Calculated properties

NiSi(010) (clean surface, Pnma indexing, b = shortest axis), surface Ni atom (bonded to H and 4 Si; 0.2 Å above the adsorbate-free surface's top heavy atom) beside intact adsorbed SiHMe3, adsorbate coverage of 0.89 per nm² by RPBE ΔSCF on r²SCAN+rVV10 geometries (remark: its lab check passed, but had no case like this; the thin slab distorts; the surface is metastable, as it has a lower form) -> core-level Ni 2p3/2 binding-energy shift (relative to the substrate's own line) -0.64 eV